Calculated properties

Q: What does r²SCAN give for TiNb2As (P1)?
A: The unit cell dimension a is 5.150 Å, the length of lattice vector b is 7.714 Å and the cell length c is 7.714 Å.

Task: estimate the r²SCAN result for BaPdAsO5 (C2/c).
Answer: unit cell dimension a 7.555 Å, length of lattice vector b 9.644 Å and cell length c 6.962 Å

Task: estimate the r2SCAN+D3(BJ) result for InSbSSe2 (P3m1).
Answer: unit cell dimension a 3.944 Å, cell length c 9.402 Å, density ρ 5.593 g/cm3, mean NN distance 2.726 Å and mean spacing of neighbouring layers 9.402 Å

Task: estimate the r²SCAN result for Cr substituting for Ta in Zn3Ta2O8 (C2/c) (1 in 4).
Answer: unit cell dimension a 8.813 Å, length of lattice vector b 8.250 Å, cell length c 9.440 Å, average distance from the dopant site to its 6 nearest neighbors 1.890 Å and per-atom volume change ΔV/V0 -2.590 %

Task: estimate the r²SCAN result for the Sb_Si defect (site 1 of 2) in SnSi3C2Ge2 (C2) (1-in-18 replacement).
Answer: unit cell dimension a 11.09 Å, length of lattice vector b 5.109 Å, cell length c 5.216 Å, average distance from the dopant site to its 2 nearest neighbors 2.191 Å and per-atom volume change ΔV/V0 1.607 %

Task: estimate the r²SCAN result for the Ga_Zn defect (site 2 of 3) in ScZn3AlO6 (R3m) (1-in-12 replacement).
Answer: unit cell dimension a 3.217 Å, cell length c 41.36 Å, average distance from the dopant site to its 4 nearest neighbors 1.887 Å and per-atom volume change ΔV/V0 0.584 %

Q: What does r²SCAN give for the Si_Ga defect (site 1 of 2) in Ga4Al3P7 (Imm2) (1-in-8 replacement)?
A: The unit cell dimension a is 3.876 Å, the length of lattice vector b is 26.86 Å, the cell length c is 5.436 Å, the average distance from the dopant site to its 4 nearest neighbors is 2.285 Å and the per-atom volume change ΔV/V0 is -0.883 %.

Q: What does r²SCAN give for the W_Hf defect (6-fold site) in Hf3Co4Ge4 (C2/m) (1-in-9 replacement)?
A: The unit cell dimension a is 7.552 Å, the length of lattice vector b is 12.71 Å, the cell length c is 3.795 Å, the average distance from the dopant site to its 6 nearest neighbors is 2.664 Å and the per-atom volume change ΔV/V0 is -1.108 %.